Computed values

CHKN<sub>2</sub> [P2<sub>1</sub>2<sub>1</sub>2<sub>1</sub>] | r2SCAN+rVV10 | energy above hull: 21 meV/atom | cohesive energy: 4.52 eV/atom | density: 1.91 g/cm³